Computed values

| crystal | case | functional | remark | result |
|---|---|---|---|---|
| clean Cu(111) surface | reaction HfCl4 → HfCl3* + Cl* at a full inhibitor layer of phenylphosphonic acid (bound by PhPO3H2 → PC6H6O3* + ½ H2; 4.7 per nm²), supercell area 1.48 nm², p_gas = 10 Pa | transition-state theory on optB88-vdW//r²SCAN+rVV10 | not checked against measurements; from a constrained structure, not a true saddle; the inhibitors move aside, over an unknown barrier; the top may be a constrained point on the way into the layer; with estimated vibrations | log10 of the rate constant of the reaction from the adsorbed state in s⁻¹ (250 °C) -21.3 |
| clean TiN (100) facet | reaction MoCl5 → MoCl4* + Cl* at a full inhibitor layer of p-toluidine (bound by toluidine → C7H8N* + ½ H2; 5.6 per nm²), less one molecule per cell,, supercell area 1.78 nm², p_gas = 10 Pa | transition-state theory on optB88-vdW//r²SCAN+rVV10 | not checked against measurements; each molecule is taken to wait as the bound ion; from a constrained structure, not a true saddle; the adsorbed precursor is ionized, so this holds only at about one per cell; the top may be a constrained point on the way into the layer; with estimated vibrations | log10 of the rate constant of the reaction from the adsorbed state in s⁻¹ (400 °C) -7.2 |
| Si(100)-(2×1), with one NH2 and one H on each dimer, and every NH2 on the same side of the row | reaction Si-H* + MoO2Cl2 → Si-(MoO2Cl2·H)*, 1.18 nm² cell, gas at 10 Pa | transition-state theory on rev-vdW-DF2//r²SCAN+rVV10 | this method missed its lab check on sticking probabilities; an approximate top, which may be no true saddle | log10 of the rate constant of the reaction from the adsorbed state in s⁻¹ (250 °C) 4.7 |
| Si-H/NH-terminated β-Si3N4(0001) (6.0 and 6.0 nm⁻², respectively) | reaction Si-H* + Ru(dmbd)(CO)3 → Si-Ru(CO)3(dmbd·H)* (Ru(dmbd)(CO)3 = tricarbonyl(2,3-dimethylbutadiene)ruthenium), supercell area 1.50 nm², p_gas = 10 Pa | transition-state theory on HSE06-D3(BJ)//r²SCAN+rVV10 | r2SCAN+rVV10 missed its lab check on sticking probabilities; with estimated vibrations | log10 of the rate constant of the reaction from the adsorbed state in s⁻¹ (250 °C) -4.1 |
| amorphous MoO3 with 4.1 OH per nm² (a model of molybdenum's native oxide) | reaction Mo(MeCp)(CO)2(NO) → Mo(CO)2(NO)* + MeCp* (Mo(MeCp)(CO)2(NO) = dicarbonyl(methylcyclopentadienyl)(nitrosyl)molybdenum), 1.46 nm² cell, gas at 10 Pa | transition-state theory on optB88-vdW//r²SCAN+rVV10 | r2SCAN+rVV10 missed its lab check on sticking probabilities; a lower path may exist; a structure isn't fully relaxed; one patch of a glass that a learned potential made; the saddle may be that of another motion; with estimated vibrations | log10 of the rate constant of the reaction from the adsorbed state in s⁻¹ (250 °C) -9.8 |
| a-HfO2 (6.7 OH/nm²) | reaction Hf(NO3)4 → Hf(NO3)3* + NO3* at a full inhibitor layer of aniline (bound by aniline + OH* → C6H6N* + H2O; 4.2 per nm²), less one molecule per cell,, supercell area 1.19 nm², p_gas = 10 Pa | transition-state theory on rev-vdW-DF2//r²SCAN+rVV10 | not checked against measurements; from a constrained structure, not a true saddle; one patch of a glass that a learned potential made; with estimated vibrations | log10 of the rate constant of the reaction from the adsorbed state in s⁻¹ (250 °C) 3.1 |
| amorphous Al2O3 with 7.2 OH per nm² | reaction [C6H5FN]* + MoCl5 → Cl* + [C6H5FN]MoCl4 at a full inhibitor layer of FC6H4NH2 (bound by FC6H4NH2 + OH* → C6H5NF* + H2O; 3.6 per nm²), less one molecule per cell,, 1.11 nm² cell, gas at 10 Pa | transition-state theory on rev-vdW-DF2//r²SCAN+rVV10 | not checked against measurements; from a constrained structure, not a true saddle; one patch of a glass that a learned potential made; the products lie above the transition state; the slab has a lower form; with estimated vibrations | log10 of the rate constant of the reaction from the adsorbed state in s⁻¹ (400 °C) 6.0 |
| clean W(110) surface | reaction Hf(MeCp)2Me2 → Hf(MeCp)Me2* + MeCp* (Hf(MeCp)2Me2 = dimethylbis(methylcyclopentadienyl)hafnium) at a full inhibitor layer of acetic acid (bound by AcOH → C2H3O2* + ½ H2; 7.4 per nm²), supercell area 1.48 nm², p_gas = 10 Pa | transition-state theory on rev-vdW-DF2//r²SCAN+rVV10 | not checked against measurements; a surface atom is drawn up, over an unknown barrier; from a constrained structure, not a true saddle; its electronic state is in doubt; the inhibitors move aside, over an unknown barrier; with estimated vibrations | log10 of the rate constant of the reaction from the adsorbed state in s⁻¹ (250 °C) -77.8 |